Relaxed structures from a DFT study of these cases, among others:
- the reaction HCl(g) → HCl(surface, split or whole) on amorphous Si2N2O with 1.7 NH2, 3.4 OH and 3.4 NH per nm², after adsorbing 0.8 HCl per nm²
- the removal of one surface atom as NH3(g) on amorphous Si2N2O with 1.7 NH2, 3.4 OH and 3.4 NH per nm², after adsorbing 0.8 HCl per nm²
- the removal of one surface atom as H2O(g) on amorphous Si2N2O with 1.7 NH2, 3.4 OH and 3.4 NH per nm², after adsorbing 0.8 HCl per nm²
- the reaction HCl(g) → HCl(surface, split or whole) on amorphous Si2N2O with 1.7 NH2, 3.4 OH and 3.4 NH per nm², after adsorbing 1.7 HCl per nm²
- the removal of one surface atom as NH3(g) on amorphous Si2N2O with 1.7 NH2, 3.4 OH and 3.4 NH per nm², after adsorbing 1.7 HCl per nm²
- the removal of one surface atom as H2O(g) on amorphous Si2N2O with 1.7 NH2, 3.4 OH and 3.4 NH per nm², after adsorbing 1.7 HCl per nm²
- the reaction HCl(g) → HCl(surface, split or whole) on amorphous Si2N2O with 1.7 NH2, 3.4 OH and 3.4 NH per nm², after adsorbing 3.4 HCl per nm²
- the removal of one surface atom as SiCl4(g) on amorphous Si2N2O with 1.7 NH2, 3.4 OH and 3.4 NH per nm², after adsorbing 3.4 HCl per nm²

They can include metastable forms and reference structures, such as a clean host or a free molecule. Learned potentials proposed many of the starting structures, and made any amorphous part.

The surface at one coverage (Cl6H30N38O18Si35), relaxed in r2SCAN+rVV10 with the first 43 atoms held:
127
Lattice="10.922 0 0 0.0679 10.7905 0 0 0 31" pbc="T T F"
H 0.708 9.594 2
H 10.115 7.177 2.79
N 0.896 10.101 2.853
H 7.609 5.787 2.981
H 4.85 7.588 3.139
H 3.106 3.447 3.18
H 0.412 4.178 3.151
H 6.426 8.573 3.28
H 3.903 5.499 3.486
H 7.761 3.693 3.649
O 9.733 1.228 3.785
H 4.053 0.94 3.923
N 7.094 8.241 3.956
Si 10.594 10.637 3.956
N 2.712 3.195 4.079
Si 4.576 6.609 4.206
Si 7.427 6.565 4.23
Si 10.137 7.73 4.165
N 9.49 9.339 4.226
N 7.232 0.273 4.261
Si 1.631 9.395 4.302
H 3.095 9.39 4.338
N 7.762 3.069 4.436
Si 1.142 3.917 4.402
H 6.286 0.528 4.525
Si 8.35 1.501 4.583
N 0.922 7.84 4.628
Si 3.59 1.934 4.909
Si 7.85 9.495 4.861
N 6.018 6.035 5.082
N 8.939 6.819 5.06
N 0.775 10.541 5.269
N 3.588 7.161 5.469
O 0.424 2.97 5.571
N 1.164 5.246 5.554
Si 1.85 6.815 5.665
O 4.874 2.335 5.835
O 2.588 1.441 6.069
Si 8.107 3.356 6.133
N 8.503 1.684 6.304
N 9.365 4.446 6.44
Si 9.002 6.091 6.548
Si 0.161 4.258 6.594
Si 1.454 0.441 6.607
N 7.656 9.646 6.614
Si 6.173 5.485 6.731
N 6.689 3.836 6.955
Si 3.829 7.187 7.19
Si 7.769 0.526 7.252
Si 5.567 2.58 7.291
O 10.329 6.675 7.252
N 2.099 7.262 7.346
O 2.428 10.022 7.263
N 7.532 6.294 7.411
O 4.797 5.898 7.503
N 0.434 1.038 7.891
N 6.277 1.131 7.96
Si 1.771 8.779 8.068
N 0.1 9.117 8.121
O 4.383 8.37 8.162
N 0.498 4.021 8.28
Si 7.953 9.191 8.335
O 4.659 3.365 8.373
N 8.79 10.719 8.536
Si 10.381 7.638 8.567
Si 10.453 10.634 8.71
Si 0.853 2.424 8.849
Si 7.974 6.341 9.105
N 8.785 7.877 9.059
N 2.465 2.251 9.304
Si 5.893 0.228 9.425
H 8.733 4.186 9.398
N 6.611 9.411 9.392
N 9.124 5.117 9.53
Si 10.862 5.083 9.64
Si 3.698 3.368 9.65
N 0.396 6.747 9.664
N 2.283 8.716 9.715
Si 3.949 9.025 9.651
N 4.276 10.728 9.702
H 5.786 6.084 9.952
N 6.651 6.585 10.117
O 10.886 2.19 10.217
O 3.286 4.829 10.197
Si 3.18 1.121 10.407
O 10.651 10.54 10.356
O 6.558 1.005 10.726
Si 6.4 8.208 10.65
Si 1.366 7.685 10.756
N 4.297 2.392 10.942
N 4.745 8.328 10.978
N 0.704 4.562 11.077
Si 0.281 0.967 11.262
H 10.803 9.224 11.286
N 1.962 0.687 11.499
Si 2.283 5.05 11.52
H 4.234 7.599 11.467
H 0.312 3.791 11.593
Si 5.736 1.986 11.713
N 2.316 6.722 11.788
O 0.353 8.501 11.754
O 7.347 8.419 11.964
O 6.679 3.249 12.125
H 7.749 9.266 12.228
H 2.186 0.065 12.277
O 10.525 1.209 12.681
H 3.128 3.364 12.698
H 2.506 7.133 12.704
O 2.763 4.245 12.839
Cl 8.789 5.235 12.86
H 9.741 0.747 13.051
Si 7.089 4.25 13.316
Cl 5.157 1.011 13.418
H 10.872 8.229 13.361
H 6.278 8.403 13.495
Cl 5.579 5.6 13.566
Cl 2.865 9.001 14.143
Cl 8.483 10.403 14.084
H 4.848 8.915 14.301
N 10.796 8.373 14.393
N 5.886 8.736 14.392
H 10.059 9.1 14.528
H 6.428 9.581 14.613
H 0.822 8.694 14.672
H 10.549 7.512 14.868
Cl 7.367 3.272 15.059
H 6.04 8.029 15.103

The surface at one coverage (Cl6H30N38O18Si35), relaxed in r2SCAN+rVV10 with the first 43 atoms held:
127
Lattice="10.922 0 0 0.0679 10.7905 0 0 0 31" pbc="T T F"
H 0.708 9.594 2
H 10.115 7.177 2.79
N 0.896 10.101 2.853
H 7.609 5.787 2.981
H 4.85 7.588 3.139
H 3.106 3.447 3.18
H 0.412 4.178 3.151
H 6.426 8.573 3.28
H 3.903 5.499 3.486
H 7.761 3.693 3.649
O 9.733 1.228 3.785
H 4.053 0.94 3.923
N 7.094 8.241 3.956
Si 10.594 10.637 3.956
N 2.712 3.195 4.079
Si 4.576 6.609 4.206
Si 7.427 6.565 4.23
Si 10.137 7.73 4.165
N 9.49 9.339 4.226
N 7.232 0.273 4.261
Si 1.631 9.395 4.302
H 3.095 9.39 4.338
N 7.762 3.069 4.436
Si 1.142 3.917 4.402
H 6.286 0.528 4.525
Si 8.35 1.501 4.583
N 0.922 7.84 4.628
Si 3.59 1.934 4.909
Si 7.85 9.495 4.861
N 6.018 6.035 5.082
N 8.939 6.819 5.06
N 0.775 10.541 5.269
N 3.588 7.161 5.469
O 0.424 2.97 5.571
N 1.164 5.246 5.554
Si 1.85 6.815 5.665
O 4.874 2.335 5.835
O 2.588 1.441 6.069
Si 8.107 3.356 6.133
N 8.503 1.684 6.304
N 9.365 4.446 6.44
Si 9.002 6.091 6.548
Si 0.161 4.258 6.594
Si 1.456 0.446 6.601
N 7.709 9.65 6.619
Si 6.162 5.464 6.741
N 6.668 3.814 6.991
O 10.341 6.692 7.226
Si 3.829 7.147 7.184
O 2.439 10.025 7.245
Si 7.796 0.527 7.259
Si 5.523 2.556 7.304
N 2.1 7.258 7.344
N 7.518 6.29 7.432
O 4.768 5.838 7.492
N 0.434 1.059 7.864
N 6.276 1.097 7.907
O 4.426 8.327 8.127
Si 1.808 8.783 8.063
N 0.139 9.13 8.174
O 4.425 3.185 8.323
N 0.576 4.023 8.265
Si 7.992 9.188 8.326
Si 10.413 7.635 8.557
N 8.822 10.723 8.57
Si 10.503 10.655 8.709
Si 0.745 2.41 8.905
N 8.817 7.877 9.022
Si 8.024 6.343 9.107
H 8.805 4.175 9.213
Si 5.901 0.194 9.359
N 9.166 5.096 9.448
N 6.634 9.363 9.366
Si 10.897 5.074 9.623
Si 4.01 8.974 9.616
N 4.304 10.682 9.627
N 2.258 2.117 9.657
Si 3.576 3.267 9.702
N 0.408 6.745 9.661
N 2.341 8.697 9.691
O 10.365 2.366 9.969
O 3.219 4.748 10.216
N 6.879 6.511 10.358
O 10.846 10.76 10.358
Si 3.306 1.016 10.531
O 6.563 1.081 10.578
Si 1.395 7.692 10.736
Si 6.486 8.218 10.709
N 4.324 2.343 10.93
O 6.572 3.795 10.902
N 0.706 4.499 11.044
N 4.796 8.261 10.953
H 8.009 0.724 11.228
Si 10.185 1.276 11.165
H 4.302 7.446 11.315
H 0.163 9.44 11.289
Si 5.934 2.349 11.425
Si 2.25 5.034 11.543
Si 6.871 5.261 11.544
H 0.175 3.971 11.718
N 2.328 6.719 11.749
O 0.434 8.596 11.709
O 8.746 1.032 11.796
O 7.384 8.82 11.893
Cl 2.697 0.008 12.204
Cl 8.593 5.136 12.639
H 2.4 7.006 12.736
Cl 0.267 1.848 12.839
H 7.565 8.453 12.796
O 2.666 4.268 12.907
Cl 5.451 5.724 12.941
H 4.873 8.93 12.964
N 6.143 2.023 13.069
H 7.068 1.762 13.385
H 10.94 8.509 13.383
H 5.685 2.625 13.738
H 2.77 4.853 13.676
N 4.915 8.98 13.992
H 5.863 8.662 14.32
H 4.774 9.947 14.27
H 4.164 8.365 14.386
N 10.805 8.448 14.414
H 9.823 8.15 14.619
H 0.623 7.818 14.779
Cl 7.765 8.118 14.775
H 10.939 9.371 14.817
Cl 2.637 7.008 14.883

The surface at one coverage (Cl6H30N38O18Si35), relaxed in r2SCAN+rVV10 with the first 43 atoms held:
127
Lattice="10.922 0 0 0.0679 10.7905 0 0 0 31" pbc="T T F"
H 0.708 9.594 2
H 10.115 7.177 2.79
N 0.896 10.101 2.853
H 7.609 5.787 2.981
H 4.85 7.588 3.139
H 3.106 3.447 3.18
H 0.412 4.178 3.151
H 6.426 8.573 3.28
H 3.903 5.499 3.486
H 7.761 3.693 3.649
O 9.733 1.228 3.785
H 4.053 0.94 3.923
N 7.094 8.241 3.956
Si 10.594 10.637 3.956
N 2.712 3.195 4.079
Si 4.576 6.609 4.206
Si 7.427 6.565 4.23
Si 10.137 7.73 4.165
N 9.49 9.339 4.226
N 7.232 0.273 4.261
Si 1.631 9.395 4.302
H 3.095 9.39 4.338
N 7.762 3.069 4.436
Si 1.142 3.917 4.402
H 6.286 0.528 4.525
Si 8.35 1.501 4.583
N 0.922 7.84 4.628
Si 3.59 1.934 4.909
Si 7.85 9.495 4.861
N 6.018 6.035 5.082
N 8.939 6.819 5.06
N 0.775 10.541 5.269
N 3.588 7.161 5.469
O 0.424 2.97 5.571
N 1.164 5.246 5.554
Si 1.85 6.815 5.665
O 4.874 2.335 5.835
O 2.588 1.441 6.069
Si 8.107 3.356 6.133
N 8.503 1.684 6.304
N 9.365 4.446 6.44
Si 9.002 6.091 6.548
Si 0.161 4.258 6.594
Si 1.453 0.449 6.598
N 7.686 9.654 6.624
Si 6.159 5.456 6.734
N 6.667 3.811 6.988
Si 3.831 7.134 7.181
Si 7.795 0.535 7.272
Si 5.525 2.552 7.312
O 10.323 6.692 7.258
N 2.103 7.247 7.344
O 2.434 10.019 7.258
N 7.507 6.295 7.418
O 4.762 5.824 7.488
N 0.414 1.07 7.814
N 6.278 1.103 7.942
Si 1.772 8.768 8.043
O 4.477 8.301 8.134
N 0.116 9.123 8.152
N 0.575 4.062 8.256
Si 7.984 9.205 8.332
O 4.46 3.177 8.365
Si 10.386 7.644 8.586
N 8.823 10.718 8.568
Si 10.505 10.674 8.696
Si 0.706 2.421 8.867
N 8.783 7.883 9.041
Si 7.993 6.344 9.09
H 8.777 4.175 9.262
Si 5.918 0.245 9.433
N 6.633 9.39 9.41
N 9.126 5.111 9.456
Si 3.99 9.029 9.538
N 2.233 2.138 9.591
Si 10.857 5.068 9.635
Si 3.555 3.243 9.708
N 0.364 6.766 9.722
N 2.362 8.647 9.653
N 4.311 10.697 9.714
O 10.258 2.49 9.809
O 3.209 4.738 10.211
O 10.883 0.038 10.254
N 6.81 6.538 10.319
H 10.099 1.807 10.47
Si 3.154 0.999 10.561
O 6.594 1.133 10.641
Si 6.527 8.221 10.703
Si 1.403 7.703 10.754
O 6.467 3.856 10.898
N 4.253 2.3 10.983
N 4.751 8.264 10.969
N 0.653 4.502 11.068
H 4.315 7.361 11.201
Si 5.889 2.39 11.398
Si 2.221 4.988 11.532
H 0.236 3.743 11.581
Si 6.792 5.316 11.558
N 2.212 0.216 11.733
O 0.646 8.764 11.725
Si 0.662 10.4 11.684
N 2.325 6.684 11.766
H 4.582 8.865 11.827
O 7.292 8.585 12.062
H 2.839 10.632 12.505
Cl 8.514 5.226 12.627
H 2.291 6.962 12.742
H 6.859 9.191 12.689
O 10.544 0.253 12.787
O 2.64 4.141 12.832
Cl 5.364 5.794 12.929
Cl 6.34 2.273 13.377
Cl 4.819 9.948 13.509
H 10.851 0.158 13.714
H 2.861 2.485 13.705
H 2.76 4.624 13.711
H 4.021 1.548 14.45
N 3.132 2.032 14.589
H 2.417 1.316 14.889
H 4.035 8.654 15.104
H 3.227 2.793 15.272
Cl 1.3 10.534 15.335
Cl 2.978 5.263 15.482
H 3.168 7.287 15.669
H 2.524 8.917 15.724
N 3.372 8.307 15.816
H 3.773 8.429 16.739

The surface at one coverage (Cl8H32N38O18Si35), relaxed in r2SCAN+rVV10 with the first 43 atoms held:
131
Lattice="10.922 0 0 0.0679 10.7905 0 0 0 31" pbc="T T F"
H 0.708 9.594 2
H 10.115 7.177 2.79
N 0.896 10.101 2.853
H 7.609 5.787 2.981
H 4.85 7.588 3.139
H 3.106 3.447 3.18
H 0.412 4.178 3.151
H 6.426 8.573 3.28
H 3.903 5.499 3.486
H 7.761 3.693 3.649
O 9.733 1.228 3.785
H 4.053 0.94 3.923
N 7.094 8.241 3.956
Si 10.594 10.637 3.956
N 2.712 3.195 4.079
Si 4.576 6.609 4.206
Si 7.427 6.565 4.23
Si 10.137 7.73 4.165
N 9.49 9.339 4.226
N 7.232 0.273 4.261
Si 1.631 9.395 4.302
H 3.095 9.39 4.338
N 7.762 3.069 4.436
Si 1.142 3.917 4.402
H 6.286 0.528 4.525
Si 8.35 1.501 4.583
N 0.922 7.84 4.628
Si 3.59 1.934 4.909
Si 7.85 9.495 4.861
N 6.018 6.035 5.082
N 8.939 6.819 5.06
N 0.775 10.541 5.269
N 3.588 7.161 5.469
O 0.424 2.97 5.571
N 1.164 5.246 5.554
Si 1.85 6.815 5.665
O 4.874 2.335 5.835
O 2.588 1.441 6.069
Si 8.107 3.356 6.133
N 8.503 1.684 6.304
N 9.365 4.446 6.44
Si 9.002 6.091 6.548
Si 0.161 4.258 6.594
Si 1.457 0.444 6.602
N 7.709 9.652 6.62
Si 6.163 5.467 6.741
N 6.67 3.815 6.99
O 10.341 6.687 7.231
Si 3.828 7.147 7.185
O 2.437 10.022 7.249
Si 7.802 0.527 7.263
Si 5.529 2.555 7.297
N 2.099 7.255 7.345
N 7.517 6.291 7.433
O 4.769 5.839 7.492
N 0.434 1.057 7.863
N 6.283 1.103 7.913
O 4.42 8.329 8.129
Si 1.809 8.778 8.069
N 0.141 9.126 8.172
O 4.425 3.192 8.304
N 0.567 4.024 8.265
Si 7.989 9.188 8.329
Si 10.411 7.635 8.56
N 8.827 10.721 8.573
Si 10.508 10.649 8.713
Si 0.737 2.409 8.903
N 8.816 7.878 9.022
Si 8.015 6.349 9.113
H 8.796 4.178 9.2
Si 5.896 0.189 9.353
N 6.63 9.365 9.364
N 9.153 5.097 9.451
N 2.259 2.126 9.644
Si 10.882 5.076 9.619
Si 4.01 8.971 9.623
N 4.299 10.685 9.612
Si 3.567 3.276 9.67
N 0.402 6.747 9.671
N 2.339 8.689 9.7
O 10.365 2.355 9.97
O 3.209 4.761 10.172
N 6.878 6.521 10.372
O 10.863 10.747 10.358
Si 3.307 1.021 10.514
O 6.548 1.077 10.589
Si 6.483 8.239 10.733
Si 1.391 7.693 10.753
N 4.333 2.364 10.901
O 6.628 3.801 10.965
N 0.695 4.493 11.033
N 4.794 8.269 10.957
Si 10.188 1.257 11.165
H 8.035 0.609 11.28
Si 5.939 2.371 11.377
H 4.3 7.47 11.35
H 0.164 9.418 11.364
Si 2.244 5.019 11.501
Si 6.902 5.298 11.58
H 0.184 3.934 11.698
O 8.76 0.998 11.798
N 2.329 6.701 11.76
O 0.461 8.578 11.764
O 7.412 8.846 11.879
Cl 2.721 0.067 12.21
Cl 8.619 5.218 12.672
Cl 0.246 1.855 12.847
H 2.311 6.934 12.756
H 7.51 8.599 12.843
O 2.687 4.242 12.854
Cl 5.452 5.72 12.954
Cl 6.177 2.057 13.376
H 4.571 8.765 13.402
H 2.689 4.886 13.626
H 0.088 8.462 13.563
H 2.841 2.85 14.002
N 4.589 8.626 14.414
H 4.102 7.741 14.64
N 10.903 8.419 14.589
H 5.59 8.594 14.717
Cl 7.706 8.376 14.778
H 9.887 8.423 14.819
N 3.071 2.503 14.948
H 0.451 7.569 14.921
H 4.034 9.381 14.867
H 4.085 2.492 15.031
Cl 2.489 6.239 15.016
H 0.49 9.221 14.998
H 2.699 1.516 15.127
Cl 2.288 10.465 15.533
H 2.69 3.165 15.622
